- Hf(N(CH3)2)3(NH3) adsorbed on Hf/N-terminated HfN(100): rev-vdW-DF2 (remark: the program warned about an electronic state) r(Hf–H) within the adsorbate 2.29 Å, r(C–H) within the adsorbate 1.15 Å